With HSE06, we obtain for tetragonal MoAl4 (#87) a theoretical band gap of 0.00 eV.
With HSE06, we obtain for P(N) (3-fold site) in rhombohedral Ca3TaNb3N8 (#166) (6.25% P doping) a D(E) averaged from about 0.4 eV below to about 0.4 eV above EF of 0.204 states/eV per atom.
Calculations on a (10-10)-cut slab of MgSc2B6 (film thickness ca. 14 Å, Miller–Bravais indices {11-20} in the hexagonal parent, Y substitution at the outermost Sc positions) with vdW-DF2 yield a D(E) averaged from about 0.2 eV below to about 0.2 eV above EF of 0.246 states/eV per atom.
With HSE06, we obtain for Mg(Si) in hexagonal Co3Si (#194) (1-in-6 replacement) (remark: doubtful: the cells may be in different spin or electronic states, so their differences needn't come from the stated change) a D(E) averaged from about 0.4 eV below to about 0.4 eV above EF of 0.294 states/eV per atom.
With SCAN+rVV10, we obtain for neutral V(Au) (next to 4 Au, 3 Cu and 5 Pd) in monoclinic Pd3Au4Cu (#12) (32-site supercell, all Δμ = 0 relative to the elemental phases) (remark: doubtful: it includes the strain energy of another functional's geometry) a formation enthalpy of 1.62 eV.
Calculations on neutral V(Fe) in monoclinic MnFe2Co3Ni6 (#10) (24 atoms/cell) with PBEsol yield a D(E) averaged from about 0.4 eV below to about 0.4 eV above EF of 1.231 states/eV per atom, a near-EF spin polarization of -18.79 %, a net magnetic moment of the simulation cell (spin only) of 28.76 Bohr magnetons and a max. atomic spin moment ms of 2.732 Bohr magnetons.
With HSE06, we obtain for neutral V(Sc) (next to 1 S and 5 Se) in monoclinic Sc4SSe5 (#12) (30 atoms/cell) a D(E) averaged from about 0.4 eV below to about 0.4 eV above EF of 0.097 states/eV per atom.
With SevenNet-l3i5 (machine-learned potential), we obtain for MgCd3Cu6Ga2 (P3m1) a formation energy of -0.11 eV atom⁻¹.